Simulation summary

formula	functional	breaking C–C bond length in the transition state [angstrom]	transition-state imaginary-mode wavenumber with immobile slab atoms, sign dropped [cm-1]	Q_ads^TS (Bader, net) [e]	ZPE correction to E_a,fwd [eV]
the reaction CHCH(C)O* → CHCHO* + C* on Mo(111)	rev-vdW-DF2	2.22	252	-2.24	-0.04